ordered In₂.₅Ga₀.₅S₄ (I4̄), neutral indium-site vacancy (6-fold site), 28-atom cell, from the pure elements by MACE-MPA-0 (machine-learned potential) => energy of formation 0.12 eV
ZrPd₂Si₂ (Cmc2₁), neutral silicon-site vacancy (5-fold site), 30-atom cell, from the pure elements by DFT-PBEsol => energy of formation 2.28 eV
ScZr₉In₂ (P4/mmm), neutral antisite zirconium on the indium sublattice, 24-atom cell, from the pure elements by DFT (LDA) (remark: doubtful: it includes the strain energy of another functional's geometry) => energy of formation 1.57 eV
Ca₅Ag (C2/m), neutral calcium-site vacancy (10-fold site), 36-atom cell, Ag-rich by optPBE-vdW (remark: doubtful: it includes the strain energy of another functional's geometry) => energy of formation 0.90 eV
CrPt₂Al (P4/mmm), neutral antisite aluminum on the chromium sublattice, 32-atom cell, from the pure elements by DFT-PBEsol => energy of formation -1.82 eV
GaAl₂P₂As (Cm), neutral interstitial gallium, 36-atom cell, from the pure elements by MACE-MPA-0 (machine-learned potential) => energy of formation 2.36 eV
Mo2VSe2Te4 (P3m1), neutral Se-on-Te antisite (site 1 of 4), 36-atom cell, from the pure elements by DFT (LDA) (remark: doubtful: it includes the strain energy of another functional's geometry) => energy of formation -0.54 eV
Pt₅Ag₇ (Pm), neutral antisite platinum on the silver sublattice (site 3 of 7), 36-atom cell, Pt-rich by DFT-PBEsol => energy of formation 0.16 eV
B3P2As (Pmm2), neutral B vacancy (site 3 of 4), 24-atom cell, from the pure elements by SevenNet-l3i5 (machine-learned potential) => energy of formation 1.52 eV
Pd₄Ag (R3̄m), neutral palladium-site vacancy (next to 3 Ag and 9 Pd), 35-atom cell, Pd-rich by DFT (r2SCAN) => energy of formation 1.30 eV
Cd₅ZnSe₆ (P1), neutral selenium-site vacancy (site 5 of 6), 24-atom cell, from the pure elements by MACE-MPA-0+D3(BJ) (machine-learned potential) => energy of formation 2.55 eV
MgIrP (Pnma), neutral interstitial hydrogen atom, 24-atom cell, from the pure elements by hybrid DFT (HSE06) (remark: doubtful: it includes the strain energy of another functional's geometry) => energy of formation 0.87 eV
Ti₆MoCu (I4/mmm), neutral copper-site vacancy, 32-atom cell, from the pure elements by vdW-DF-cx (remark: doubtful: it includes the strain energy of another functional's geometry) => energy of formation 1.90 eV
Ta3Sn (P4/mmm), neutral Sn vacancy, 32-atom cell, Ta-rich by r2SCAN+SOC => energy of formation 3.10 eV
Al6As5Sb (C222), neutral Al vacancy (next to 3 As and 1 Sb), 24-atom cell, from the pure elements by DFT (LDA) (remark: doubtful: it includes the strain energy of another functional's geometry) => energy of formation 3.64 eV
MnAu5Cu2 (Pbam), neutral Cu-on-Au antisite (site 3 of 3), 32-atom cell, from the pure elements by DFT (r2SCAN) => energy of formation 0.23 eV
Mg₂RhSi (P6₃/mmc), neutral rhodium-site vacancy, 32-atom cell, from the pure elements by PET-MAD-S 1.6 (machine-learned potential) => energy of formation 3.37 eV
LaZrNi2Ge2 (P-3m1), neutral Ni-on-La antisite, 24-atom cell, from the pure elements by DFT-PBEsol => energy of formation 3.89 eV
La₂Au₃Zn₄Ga (P4̄m2), neutral gold-site vacancy (4-fold site), 30-atom cell, from the pure elements by DFT (r2SCAN) => energy of formation 1.29 eV
ScIn₃GaN₅ (R3m), neutral indium-site vacancy (site 2 of 3), 30-atom cell, from the pure elements by hybrid DFT (HSE06) (remark: doubtful: it includes the strain energy of another functional's geometry) => energy of formation 6.32 eV
Mg₂Ga₂S₅ (P3̄m1), neutral antisite sulfur on the gallium sublattice, 36-atom cell, from the pure elements by rVV10 => energy of formation 3.28 eV
Zn4SSeTe2 (Pmm2), neutral Te-on-Zn antisite (next to 2 Se and 2 Te), 32-atom cell, from the pure elements by MACE-MPA-0+D3(BJ) (machine-learned potential) => energy of formation 2.54 eV
LiEuPSe4 (Ama2), neutral Li-on-P antisite, 28-atom cell, from the pure elements by hybrid DFT (HSE06) (remark: doubtful: it includes the strain energy of another functional's geometry) => energy of formation 1.11 eV
La2ScPdO6 (C2/m), neutral O vacancy (3-fold site), 30-atom cell, from the pure elements by OFR2 (remark: doubtful: it includes the strain energy of another functional's geometry) => energy of formation 2.48 eV